Computed values

We ran optB88-vdW//rev-vdW-DF2 on the surface reaction CH3OH(ads) → CH3O(ads) + H(ads) on Cp-covered Rh(211) (1.7 Cp nm⁻²) (surface cell area 1.78 nm²) (remark: the same calculation in rev-vdW-DF2 missed its lab check on clean surfaces' barriers; the search may have missed a lower arrangement of the layer; the clean surface's cell may differ in width) and found that its energy of the transition state less that on the clean surface, both relative to the gas is 0.14 eV.
We ran rev-vdW-DF2 on the reaction HCOOH* → HCOO* + H* on Mo(110) precovered with 1.7 C6H6 per nm² (1.75 nm² cell) (remark: this method missed its lab check on clean surfaces' barriers; the clean surface's cell may differ in width) and found that its energy of the transition state less that on the clean surface, both relative to the gas is -0.08 eV.